First-principles data

r²SCAN+rVV10 + harmonic transition-state theory on rescaled rev-vdW-DF2 geometries and vibrations run on Cl out-diffusion at the Si/Ti-terminated Ti₅Si₃(0001) surface, 2.1 Cl atoms/nm², from its most stable site 2.15 to 4.3 Å deep to that up to 2.15 Å deep (remark: not checked against measurements; the slab may have a lower magnetic state) finished: log₁₀(k/s⁻¹) at 200 °C = -24.3, log₁₀(k/s⁻¹) at 300 °C = -17.8, log₁₀(k/s⁻¹) at 400 °C = -13.3